DFT results

Task: estimate the r²SCAN+D3(BJ) result for MoReS<sub>3</sub>Se (P2/m, monoclinic).
Answer: unit-cell edge length a 5.584 angstrom, cell parameter along the b axis 3.165 angstrom, lattice parameter c 12.47 angstrom, density 6.892 g/cm³, mean nearest-neighbor separation 2.398 angstrom and ∠(a, c) of the conventional cell 90.04 degrees

Task: estimate the DFT-r2SCAN result for lithium on the scandium site (Li<sub>Sc</sub>) in discandium carbide (Sc<sub>2</sub>C) (P-3m1, trigonal) (1 in every 18 substituted).
Answer: unit-cell edge length a 3.319 angstrom, lattice parameter c 5.665 angstrom, average distance from the impurity site to the 3 nearest atoms 2.293 angstrom and ΔV/V (per-atom volumes) -0.161 %

Q: What does DFT-r2SCAN give for NaIrPb2O6 (R3)?
A: The unit-cell edge length a is 5.671 angstrom and the lattice parameter c is 14.64 angstrom.

Task: estimate the DFT-r2SCAN result for Th3P4-type Pa<sub>3</sub>As<sub>4</sub>.
Answer: unit-cell edge length a 8.563 angstrom

Q: What does DFT-r2SCAN give for tantalum on the niobium site (Ta<sub>Nb</sub>) in ScNbAs (P4/nmm, tetragonal) (1 in every 8 substituted)?
A: The unit-cell edge length a is 3.856 angstrom, the lattice parameter c is 7.447 angstrom, the average distance from the impurity site to the 8 nearest atoms is 2.742 angstrom and the ΔV/V (per-atom volumes) is -0.024 %.

Q: What does DFT-HSE06 give for Cl substituting for F in NaInTiF6 (P312) (1 in 18)?
A: The unit-cell edge length a is 5.744 angstrom and the average distance from the dopant site to its nearest neighbor is 2.450 angstrom.

Q: What does DFT-r2SCAN give for Ag6ZnGa5 (C2/m)?
A: The unit-cell edge length a is 9.209 angstrom, the cell parameter along the b axis is 8.513 angstrom and the lattice parameter c is 5.330 angstrom.

Task: estimate the DFT-r2SCAN result for Ga<sub>3</sub>Al<sub>3</sub>P<sub>5</sub>As (P2, monoclinic).
Answer: unit-cell edge length a 5.502 angstrom, cell parameter along the b axis 5.497 angstrom and lattice parameter c 8.698 angstrom

Q: What does DFT-r2SCAN give for Si8Ge3Sn5 (P1)?
A: The unit-cell edge length a is 4.126 angstrom, the cell parameter along the b axis is 9.224 angstrom and the lattice parameter c is 10.88 angstrom.

Task: estimate the DFT-r2SCAN result for vanadium on the platinum site (next to 3 Pt and 3 Te) in mitrofanovite Pt<sub>3</sub>Te<sub>4</sub> (1 in every 12 substituted).
Answer: unit-cell edge length a 4.006 angstrom, lattice parameter c 37.18 angstrom, average distance from the impurity site to the 6 nearest atoms 2.622 angstrom and ΔV/V (per-atom volumes) 0.485 %

Task: estimate the DFT-r2SCAN result for arsenic on the selenium site (As<sub>Se</sub>) (site 1 of 4) in PbCd<sub>3</sub>Se<sub>4</sub> (Pm, monoclinic) (12.5% As substitution).
Answer: unit-cell edge length a 7.321 angstrom, cell parameter along the b axis 4.363 angstrom, lattice parameter c 7.717 angstrom, average distance from the impurity site to the 4 nearest atoms 2.686 angstrom and ΔV/V (per-atom volumes) 0.857 %

Task: estimate the DFT-r2SCAN result for zirconium on the hafnium site (Zr<sub>Hf</sub>) in HfTi<sub>3</sub>Nb<sub>2</sub>N<sub>6</sub> (P4/mmm, tetragonal) (1 in every 4 substituted).
Answer: unit-cell edge length a 3.087 angstrom, lattice parameter c 13.04 angstrom, average distance from the impurity site to the 6 nearest atoms 2.227 angstrom and ΔV/V (per-atom volumes) 0.113 %